DFT results

RPA+rSE@PBEsol//r²SCAN+rVV10 gives pyridine adsorbed on bare α-quartz SiO2(0001), closed by siloxane bridges (coverage 0.70 per nm², intact) (remark: not checked against measurements) an E_ads (negative for stable adsorption) of -0.33 eV.